Computed values

PBEsol at r2SCAN's lattice predicts that an Al–H defect pair (Al_Si–H_i) in zircon-type ZrSiO4 (defect charge 0, C1 point symmetry) has a H–O bond length at the defect of 1.007 Å and a H...O separation between the hydrogen of the defect and the closest acceptor it points towards of 1.864 Å.